Calculated properties

optPBE-vdW run on LuNi2 (Fd-3m), on the lattice of ScNi2 finished: density of states within about 0.2 eV of the Fermi level = 0.567 states/eV per atom, largest spin moment on one atom = 0.000 μB
HSEsol run on Co2Ag2In3Sb3 (P3m1, #156), with the lattice vectors of In3Cu2Co2Sb3 finished: density of states within about 0.2 eV of the Fermi level = 0.295 states/eV per atom
PBEsol run on Bi4AuFe (P2/m, #10) finished: density of states within about 0.2 eV of the Fermi level = 0.566 states/eV per atom, spin polarisation near the Fermi level = -6.76 %, largest spin moment on one atom = 1.586 μB
PBEsol run on HfTiCu3 (P4mm) finished: density of states within about 0.2 eV of the Fermi level = 0.510 states/eV per atom, spin polarisation near the Fermi level = 1.09 %, largest spin moment on one atom = 0.244 μB
r2SCAN run on Ca2N2S (C2/c) finished: density of states within about 0.2 eV of the Fermi level = 0.476 states/eV per atom
HSE06 run on NbZrCN (Pmma, #51), +1% biaxial strain parallel to (001), zero out-of-plane strain finished: density of states within about 0.2 eV of the Fermi level = 0.171 states/eV per atom
WC run on Si5C3Ge2 (P3m1, #156) finished: density of states within about 0.2 eV of the Fermi level = 0.183 states/eV per atom
HSE06 run on ZnLaP (P63/mmc, #194) (remark: doubtful) finished: density of states within about 0.2 eV of the Fermi level = 0.164 states/eV per atom
r2SCAN run on Sc6TeSe (Amm2, #38), +3% biaxial strain parallel to (001), zero out-of-plane strain (remark: doubtful: the average over energy may be far from the value at the Fermi level itself, and can even change the other way) finished: density of states within about 0.2 eV of the Fermi level = 1.151 states/eV per atom
MN12-SX run on Hf2NbAl (Cmcm) finished: density of states within about 0.2 eV of the Fermi level = 0.511 states/eV per atom
PBEsol run on FeV2 (P-3m1, #164), with the lattice vectors of V2Ru finished: density of states within about 0.2 eV of the Fermi level = 1.212 states/eV per atom, mean Fermi velocity = 2.618 10⁵ m/s, spin polarisation near the Fermi level = 12.85 %, largest spin moment on one atom = 0.279 μB
r2SCAN+D3(BJ) run on TaS2 (R-3m, #166), [11-20]–[0001] shear strain: +0.75% finished: density of states within about 0.2 eV of the Fermi level = 0.503 states/eV per atom, mean Fermi velocity = 5.321 10⁵ m/s, energy relative to the unstrained cell = 0.032 meV/atom, shear stress = 0.070 GPa
r2SCAN run on Ti5Si3Ge2 (Cm, #8), with the lattice vectors of Sn5Si3Ge2 finished: density of states within about 0.2 eV of the Fermi level = 1.018 states/eV per atom
LAK run on Rh5Hf (Cmmm, #65), under 8 GPa finished: density of states within about 0.2 eV of the Fermi level = 0.973 states/eV per atom
MS2 run on ZrRh6Al (P4/mmm), +2% biaxial strain in the (001) plane finished: density of states within about 0.2 eV of the Fermi level = 0.691 states/eV per atom
HSE06 run on FeMoV2 (Fm-3m, #225) finished: density of states within about 0.2 eV of the Fermi level = 0.239 states/eV per atom, shear modulus (Hill average) = 127.0 GPa, Young's modulus (Hill average) = 325.5 GPa, elastic constant C11 = 494.7 GPa, elastic constant C12 = 125.8 GPa, elastic constant C44 = 98.48 GPa